Calculated properties

short-circuited CoSi₂/o-Hf₀.₅Zr₀.₅O₂/CoSi₂ heterostructure (polar Pca2_1 phase, Si-terminated electrodes, all layers (001)-oriented), 12 cation planes thick, ordered alloy, fluorite-type CoSi2 strained to fit the film, abrupt single-domain model, polarization counted from cubic fluorite, at the interface that the polarization points toward; r2SCAN+rVV10 (remark: not checked against measurements; the electrode is strained by up to 5.1%); N_contacts/A for Zr(film)–Si(electrode) 15.1 per nm²; minimum d(Zr–Si) across the interface (film Zr, electrode Si) 2.82 angstrom; mean separation of film Zr and electrode Si atoms in contact across the interface 2.93 angstrom